Calculated properties

Crystal	Symmetry	Method	ε∞ (r2SCAN)
InAl2Sb3	Cmc21	r²SCAN	11.06
monoclinic P6Pt2Si	P21/c	r²SCAN	18.75
(SF6)(F2)	R-3	r²SCAN	1.80
trigonal I8Mg5Se3Sn2	P-3m1	r²SCAN	6.22
monoclinic Ba3FH2Lu3O6	C2	r²SCAN	3.91
rhombohedral InLu3Na4P8S24	R3	r²SCAN	4.90
trigonal BF10Ge6LiN6	P-3	r²SCAN	2.84
monoclinic CaInN21OP12	P21/m	r²SCAN	4.26
Li4Sr3CaGa3AlN8	P-1	r²SCAN	5.41
monoclinic ordered Hf0.5Zr0.5O2	P21	r²SCAN	4.87
monoclinic O5Sc2Se	P21/c	r²SCAN	3.75
hexagonal Al3N4Nb	P63/mmc	r²SCAN	8.07
orthorhombic HfRaSe3	Pnma	r²SCAN	8.38
LiYS2	C2/m	r²SCAN	5.55